{"formula": "a single Cl adatom on bare InAs(110)", "xc": "transition-state theory on rev-vdW-DF2 with r2SCAN+rVV10's prefactor", "remark": "the same calculation in r2SCAN+rVV10 missed its lab check on barriers", "adatom hop rate per path along the second-easiest diffusion direction at 25 °C [s⁻¹]": 0.00060, "adatom hop rate per path along the second-easiest diffusion direction at 100 °C [s⁻¹]": 0.88, "adatom hop rate per path along the second-easiest diffusion direction at 250 °C [s⁻¹]": 3600, "adatom hop rate per path along the second-easiest diffusion direction at 400 °C [s⁻¹]": 360000}
{"formula": "isolated S adatom on Rh(110)", "xc": "transition-state theory on RPBE with PBEsol's prefactor", "remark": "the same calculation in r2SCAN+rVV10 missed its lab check on barriers", "adatom hop rate per path along the second-easiest diffusion direction at 25 °C [s⁻¹]": 4600, "adatom hop rate per path along the second-easiest diffusion direction at 100 °C [s⁻¹]": 240000, "adatom hop rate per path along the second-easiest diffusion direction at 250 °C [s⁻¹]": 2.1e+07, "adatom hop rate per path along the second-easiest diffusion direction at 400 °C [s⁻¹]": 2.6e+08}
{"formula": "Ga/NiSi(010) (single adatom, clean surface, Pnma setting with b shortest)", "xc": "transition-state theory on RPBE with r2SCAN+rVV10's prefactor", "remark": "the same calculation in r2SCAN+rVV10 missed its lab check on barriers; probably depends on the cell's size; the thin slab distorts; the surface is metastable, as it has a lower form", "adatom hop rate per path along the second-easiest diffusion direction at 25 °C [s⁻¹]": 0.099, "adatom hop rate per path along the second-easiest diffusion direction at 100 °C [s⁻¹]": 58, "adatom hop rate per path along the second-easiest diffusion direction at 250 °C [s⁻¹]": 84000, "adatom hop rate per path along the second-easiest diffusion direction at 400 °C [s⁻¹]": 4.8e+06}
{"formula": "a single Co adatom on two layers of pseudomorphic Mo on Ru(0001)", "xc": "transition-state theory on PBEsol with r2SCAN+rVV10's prefactor", "remark": "not checked against measurements; functionals disagree on its spin; the added element's arrangement is assumed", "adatom hop rate per path along the second-easiest diffusion direction at 25 °C [s⁻¹]": 24000, "adatom hop rate per path along the second-easiest diffusion direction at 100 °C [s⁻¹]": 970000, "adatom hop rate per path along the second-easiest diffusion direction at 250 °C [s⁻¹]": 6.4e+07, "adatom hop rate per path along the second-easiest diffusion direction at 400 °C [s⁻¹]": 6.6e+08}
{"formula": "isolated Ir adatom on Al(110)", "xc": "transition-state theory on RPBE", "remark": "the same calculation in r2SCAN+rVV10 missed its lab check on barriers; the adatom is metastable, as it's lower once it enters or rearranges the surface; the prefactor is assumed, and may be tenfold off", "adatom hop rate per path along the second-easiest diffusion direction at 25 °C [s⁻¹]": 2.7e-17, "adatom hop rate per path along the second-easiest diffusion direction at 100 °C [s⁻¹]": 2.7e-11, "adatom hop rate per path along the second-easiest diffusion direction at 250 °C [s⁻¹]": 0.00020, "adatom hop rate per path along the second-easiest diffusion direction at 400 °C [s⁻¹]": 1.4}
{"formula": "isolated Os adatom on W(100)", "xc": "transition-state theory on RPBE with r2SCAN+rVV10's prefactor", "remark": "the same calculation in r2SCAN+rVV10 missed its lab check on barriers", "adatom hop rate per path along the second-easiest diffusion direction at 25 °C [s⁻¹]": 2.8e-18, "adatom hop rate per path along the second-easiest diffusion direction at 100 °C [s⁻¹]": 2.8e-12, "adatom hop rate per path along the second-easiest diffusion direction at 250 °C [s⁻¹]": 2e-05, "adatom hop rate per path along the second-easiest diffusion direction at 400 °C [s⁻¹]": 0.12}
{"formula": "In₁ on bare anatase TiO₂(101)", "xc": "transition-state theory on PBEsol with r2SCAN+rVV10's prefactor", "remark": "the same calculation in r2SCAN+rVV10 missed its lab check on barriers", "adatom hop rate per path along the second-easiest diffusion direction at 25 °C [s⁻¹]": 0.0046, "adatom hop rate per path along the second-easiest diffusion direction at 100 °C [s⁻¹]": 4.4, "adatom hop rate per path along the second-easiest diffusion direction at 250 °C [s⁻¹]": 11000, "adatom hop rate per path along the second-easiest diffusion direction at 400 °C [s⁻¹]": 800000}
{"formula": "adsorbed Zn monomer on Ge(100)-(2×1) with one H at each end of every surface dimer", "xc": "transition-state theory on rev-vdW-DF2 with r2SCAN+rVV10's prefactor", "remark": "the same calculation in r2SCAN+rVV10 missed its lab check on barriers; only a scale, as the barrier is under 3 kT", "adatom hop rate per path along the second-easiest diffusion direction at 250 °C [s⁻¹]": 5.2e+11, "adatom hop rate per path along the second-easiest diffusion direction at 400 °C [s⁻¹]": 8.5e+11}